First-principles data

Within RPBE on r2SCAN geometries, an In dopant on a Ti site in cubic RuTi [Pm3̄m] (remark: not checked against measurements) is found to have a solution energy of In relative to bulk In and bulk Ti of 1.38 eV.
the reaction Ni(CH2CHCH2)(Cp)* → Ni(CH2CCH2)(Cp)* + H* on Si-terminated NiSi2(111) precovered with 5.2 I per nm² (1.15 nm² cell) was studied in harmonic transition-state theory on optB88-vdW//rev-vdW-DF2 (remark: the same calculation in rev-vdW-DF2 missed its lab check on clean surfaces' barriers; may be too fast, as any rise to the separated fragments isn't counted), where its lg(k_fwd/s⁻¹) at 200 °C equals 3.3, its lg(k_fwd/s⁻¹) at 300 °C equals 5.0 and its lg(k_fwd/s⁻¹) at 400 °C equals 6.2.